Task: estimate the DFT (r2SCAN) result for Au2 In3 Mg3 [P$\bar{6}$2m].
Answer: ε$_2$^inter(3 eV) 6.4 and ε$_2$^inter(5 eV) 1.8

Task: estimate the DFT (r2SCAN) result for ScMgPt2Ga2 [P-3m1].
Answer: elastic modulus c$_{11}$ 244 GPa, elastic modulus c$_{12}$ 144 GPa, elastic modulus c$_{13}$ 74.8 GPa, elastic modulus c$_{33}$ 128 GPa, elastic modulus c$_{44}$ 36.4 GPa and elastic modulus c$_{14}$ 5.7 GPa

Q: What does DFT (r2SCAN) give for Ir1 La2 Pd3 Sb4 [P$\bar{4}$m2]?
A: The lanthanum 5d occupation number per atom is 2.1, the La 5d-band center vs. E$_F$ (occupied states) is -2.50 eV, the lanthanum 4f occupation number per atom is 0.2, the La 4f-band center vs. E$_F$ (occupied states) is -1.77 eV, the iridium 5d occupation number per atom is 8.2 and the Ir 5d-band center vs. E$_F$ (occupied states) is -2.51 eV.

Q: What does DFT (r2SCAN) give for Ir1 Pd1 Pt3 [P$\bar{1}$]?
A: The D(E$_F$) with spin-orbit interaction is 1.46 per eV per atom.

Task: estimate the DFT (r2SCAN) result for Ga5 Mo1 [R$\bar{3}$c].
Answer: shear modulus 61.2 GPa, E-modulus 155 GPa, negative ratio of transverse to axial strain 0.26, density 7.80 g/cm3, bulk modulus (K) 103 GPa and universal elastic anisotropy index 0.45

Q: What does r2SCAN+rVV10 give for Mn1 Rb1 Se2 [I$\bar{4}$m2]?
A: The density of states at the Fermi energy is 0.42 per eV per atom.

Q: What does DFT (r2SCAN) give for the 99Ru Mössbauer resonance in Ga6 Mg2 Ru1 [P$\bar{3}$m1]?
A: The chemical isomer shift of Ru relative to ruthenium metal is -0.52 mm/s, the Ru quadrupole coupling constant is -0.43 mm/s, the Ru-site V$_{zz}$ is -5.57 ×10²¹ V/m² and the EFG asymmetry parameter η at the Ru site is 0.00.

Q: What does r2SCAN+rVV10 give for Cl5 K2 Te1 [Cmcm]?
A: The bare plasma frequency ω$_{pl}$ is 2.28 eV, the Fermi-surface rms average of v$_F$ is 9.80 ×10⁵ m/s, the ρ$_0$ × λ is 92.7 ×10⁻¹⁶ Ω m², the min. plasma freq. is 0.02 eV, the maximum plasma frequency is 3.94 eV and the figure of merit ρλ along the optimal transport axis is 30.9 ×10⁻¹⁶ Ω m².

Task: estimate the DFT (r2SCAN) result for Ca2 Ir1 O4 [P$\bar{6}$2m].
Answer: average volume of calcium atoms by Bader partitioning 11.2 Å^3, average volume of iridium atoms by Bader partitioning 12.9 Å^3 and average volume of oxygen atoms by Bader partitioning 12.2 Å^3

Task: estimate the r2SCAN+rVV10 result for RbCl3 [Pnma].
Answer: density of states effective mass for electrons 15 m_e, N$_C$ (300 K) 1.4e+21 cm⁻³, splitting between the lowest and second-lowest conduction bands 0.00 eV, effective mass (holes) 4.5 m_e, valence band DOS mass 7.4 m_e and hole effective density of states (Nv) at 300 K 5e+20 cm⁻³

Task: estimate the DFT (r2SCAN) result for TbMo2SbO9 [C2/c].
Answer: average volume of terbium atoms by Bader partitioning 13.5 Å^3, average volume of molybdenum atoms by Bader partitioning 11.0 Å^3, average volume of antimony atoms by Bader partitioning 22.5 Å^3 and average volume of oxygen atoms by Bader partitioning 16.1 Å^3

Task: estimate the hybrid DFT (HSE06) result for Be1 Br4 Cs1 Li1 [P2$_1$/m].
Answer: calculated direct gap E$_g$^dir 5.52 eV and calculated band gap in the presence of spin-orbit coupling 5.49 eV

Task: estimate the DFT (r2SCAN) result for O12 Pu3 Rb2 Zn1 [R$\bar{3}$m].
Answer: net magnetic moment μ 0.00 μ_B/atom

Q: What does DFT (r2SCAN) give for Cu1 Zn1 Zr1 [P6$_3$/mmc]?
A: The E$_f$ is -0.24 eV/atom.

Q: What does DFT (r2SCAN) give for Cr3 Na3 Se8 Ta1 [R$\bar{3}$m]?
A: The D(E$_F$) with spin-orbit interaction is 0.17 per eV per atom.

Task: estimate the r2SCAN+rVV10 result for Bi2SnSe4 [R-3m].
Answer: ab-plane hole mass 0.41 m_e and hole effective mass along c 0.33 m_e

Q: What does r2SCAN+U+rVV10 give for Mn3Sn5Cl16 [P1]?
A: The maximum integrated spin magnetization within an atomic sphere is 4.49 μ_B.

Q: What does r2SCAN+U give for Ba8 Co1 O32 Si8 Ti3 [P4]?
A: The density of states effective mass for electrons is 20 m_e, the N$_C$ (300 K) is 2.2e+21 cm⁻³, the energy of the next same-spin conduction band above the lowest conduction band is 0.00 eV, the spin splitting between the conduction band edges is 2.51 eV, the effective mass (holes) is 6.3 m_e and the valence band DOS mass is 2.6 m_e.

Task: estimate the DFT (r2SCAN) result for Al1 Fe1 Zr1 [Imma].
Answer: net magnetic moment μ 0.47 μ_B/atom

Task: estimate the hybrid DFT (HSE06) result for LiPbUCl6 [P-31c].
Answer: calculated electronic band gap 2.59 eV

Q: What does r2SCAN+rVV10 give for Ba1 K8 Se6 [I$\bar{4}$2m]?
A: The unscreened Drude ħω_p is 2.27 eV, the lowest principal unscreened plasma frequency is 0.35 eV, the lowest plasmon energy ħω_pl is 1.98 eV, the above-plasmon transparency window width is 1.71 eV, the total solar absorptance of an opaque surface is 74 % and the daylight transmittance of a 10 nm film is 98 %.

Task: estimate the DFT (r2SCAN) result for La4 Y5 [I4/mmm].
Answer: NN La–La separation 3.67 Å and first-neighbor distance r(La–Y) 3.67 Å

Q: What does DFT (r2SCAN) give for Cr5 Rh1 V6 [Immm]?
A: The density of states at the Fermi energy is 0.60 per eV per atom.

Task: estimate the r2SCAN shifted to the HSE06 gap result for Al1 Li1 O8 Se2 [C2/m].
Answer: long-wavelength limit of the optical refractive index n$_∞$ 1.73, high-frequency dielectric constant ε$_∞$ 2.99, index of refraction n for 589 nm light 1.75, long-wavelength birefringence 0.038, birefringence Δn at 589 nm 0.039 and Abbe no. 54